Computed values

With PET-OMAD-S (machine-learned potential), we obtain for Ge3Si6C (space group R3m) (under biaxial strain of -1% in the (0001) plane) a total energy per atom referenced to zero strain of 2.202 meV atom⁻¹ and a mean in-plane stress σ∥ (positive = tensile) of -1.897 GPa.